vdW-DF2 run on Sc3In2AlN6 in P4mm, No. 99, neutral vacant indium site (site 2 of 2), 48-atom supercell, elemental reference states (remark: doubtful: it includes the strain energy of another functional's geometry) finished: formation energy = 2.17 eV
r²SCAN run on Hf2ZrTa3N6 in P3m1, neutral Hf-on-Ta antisite (site 1 of 3), 48-atom cell, from the pure elements (remark: doubtful) finished: formation energy = -1.15 eV
GGA-PBEsol run on Mn5Fe3 in I4/mmm, neutral Fe vacancy (next to 2 Fe and 10 Mn), 32-atom cell, Mn-rich (remark: doubtful) finished: formation energy = 2.62 eV
LDA run on Heusler LiPd2Ge in Fm-3m, neutral Ge vacancy, 32-atom cell, from the pure elements (remark: doubtful: it includes the strain energy of another functional's geometry) finished: formation energy = 2.59 eV
GGA-PBEsol run on Co2NiSi6 in P-3m1, neutral Si-on-Ni antisite, 36-atom cell, from the pure elements (remark: doubtful) finished: formation energy = 2.86 eV
GGA-PBE run on In4GaP2Sb3 in Cm, neutral In-on-P antisite (next to 1 Ga and 3 In), 30-atom cell, from the pure elements (remark: doubtful) finished: formation energy = 1.72 eV
GGA-PBE run on Sr2TiSnO6 in I4/m, No. 87, neutral vacant oxygen site (4-fold site), 30-atom supercell, elemental reference states finished: formation energy = 3.63 eV
LDA run on InGa3N4 in P3m1, neutral In vacancy, 32-atom cell, from the pure elements (remark: doubtful: it includes the strain energy of another functional's geometry) finished: formation energy = 6.15 eV
r2SCAN+D3(BJ)-ATM run on silicon(IV) oxide in Ima2, No. 46, neutral vacant oxygen site (site 2 of 3), 36-atom supercell, Si-rich conditions (remark: doubtful: it includes the strain energy of another functional's geometry) finished: formation energy = 1.44 eV
SevenNet-0 (machine-learned potential) run on buetschliite (K2CaC2O6), neutral vacant potassium site, 33-atom supercell, elemental reference states finished: formation energy = 3.27 eV
SevenNet-l3i5+D3(BJ) (machine-learned potential) run on ZrSnC2 in P3m1, No. 156, neutral vacant zirconium site (site 3 of 4), 48-atom supercell, elemental reference states finished: formation energy = 7.61 eV
AM05 run on TaW7N8 in Pm, No. 6, neutral vacant nitrogen site (site 8 of 8), 32-atom supercell, elemental reference states (remark: doubtful: it includes the strain energy of another functional's geometry) finished: formation energy = 1.14 eV
MACE-MPA-0 (machine-learned potential) run on RuRhGa2 in Fm-3m, neutral Rh vacancy, 32-atom cell, from the pure elements finished: formation energy = 1.71 eV
r²SCAN run on GeSb2SeTe3, neutral vacant germanium site in a sheet, 28-atom supercell, elemental reference states (remark: doubtful: it includes the strain energy of another functional's geometry) finished: formation energy = 1.08 eV
GGA-PBEsol run on MgZnSiO4 in I212121, No. 24, neutral vacant zinc site, 28-atom supercell, elemental reference states finished: formation energy = 6.59 eV
r²SCAN run on Ag2Ti2SiGe in Pmn21, No. 31, neutral silicon antisite on the silver site (next to 2 Ag, 3 Ge, 1 Si and 6 Ti), 24-atom supercell, elemental reference states finished: formation energy = 0.25 eV
MACE-MPA-0+D3(BJ) (machine-learned potential) run on WMoS3Se in Cm, No. 8, neutral vacant selenium site, 36-atom supercell, elemental reference states finished: formation energy = 2.60 eV
GGA-PBEsol run on w-boron nitride in P63mc, No. 186, neutral vacant nitrogen site, 36-atom supercell, B-rich conditions finished: formation energy = 5.33 eV
GGA-PBE run on TaNbCo6 in P4/mmm, No. 123, neutral vacant niobium site, 32-atom supercell, elemental reference states finished: formation energy = 3.81 eV
GGA-PBEsol run on Ba2ScTaO6 in P4/mmm, No. 123, neutral scandium antisite on the barium site, 30-atom supercell, elemental reference states (remark: doubtful) finished: formation energy = 0.68 eV
GGA-PBE run on In4PAs3 in Cmm2, No. 35, neutral indium interstitial, 32-atom supercell, elemental reference states finished: formation energy = 2.36 eV
r²SCAN run on LaYPt4Si4 in Cmmm, No. 65, neutral silicon antisite on the platinum site (site 1 of 2), 30-atom supercell, elemental reference states (remark: doubtful: it includes the strain energy of another functional's geometry) finished: formation energy = 1.39 eV
optB88-vdW run on B20 RhSi in P213, neutral Si vacancy, 32-atom cell, Si-rich (remark: doubtful: it includes the strain energy of another functional's geometry) finished: formation energy = 1.31 eV
PET-OMAD-S (machine-learned potential) run on MoAl2 in P4/mmm, No. 123, neutral vacant molybdenum site, +0.75% biaxial (001) strain, 48-atom supercell, Mo-rich conditions finished: formation energy = 1.59 eV
GGA-PBEsol run on MgNi4O5 in R-3m, No. 166, neutral vacant oxygen site (site 2 of 3), 40-atom supercell, elemental reference states finished: formation energy = 1.90 eV
GGA-PBE run on Sc3AlN4 in Cmmm, neutral N vacancy (next to 1 Al and 5 Sc), 32-atom cell, from the pure elements (remark: doubtful: it includes the strain energy of another functional's geometry) finished: formation energy = 3.82 eV
GGA-PBE run on B2 PdAl in Pm-3m, No. 221, neutral aluminum antisite on the palladium site, 32-atom supercell, Al-rich conditions (remark: doubtful) finished: formation energy = 0.07 eV
LAK run on WRuIr2O8 in Cmmm, No. 65, neutral interstitial carbon atom, 24-atom supercell, elemental reference states (remark: doubtful: it includes the strain energy of another functional's geometry) finished: formation energy = 3.27 eV
GGA-PBE run on SbNiO3 in R3, neutral Sb vacancy (site 1 of 2), 40-atom cell, from the pure elements finished: formation energy = 2.12 eV
MACE-MPA-0 (machine-learned potential) run on HfTiSe4 in P-3m1, No. 164, neutral titanium antisite on the hafnium site, 24-atom supercell, elemental reference states (remark: doubtful: it includes the strain energy of another functional's geometry) finished: formation energy = 0.48 eV
MACE-MPA-0+D3(BJ) (machine-learned potential) run on InGaS2 in P-6m2, No. 187, neutral gallium antisite on the indium site, 32-atom supercell, elemental reference states finished: formation energy = -0.22 eV
rVV10 run on Ge4SSe3 in Pm, No. 6, neutral selenium antisite on the germanium site (site 3 of 4), 32-atom supercell, elemental reference states finished: formation energy = 1.69 eV